Computed values

| crystal | case | functional | nearest-neighbour Sn–N distance, charge state +3 [Å] | off-center distance of the Sn dopant, charge state +3 [Å] | nearest-neighbour Sn–N distance, charge state -1 [Å] | off-center distance of the Sn dopant, charge state -1 [Å] |
|---|---|---|---|---|---|---|
| orthorhombic tritantalum pentanitride | Sn(Ta), 8f Wyckoff site, 6 N neighbours, mean distance 2.09 Å | hybrid DFT (HSE06) | 2.03 | 0.52 | 2.03 | 0.07 |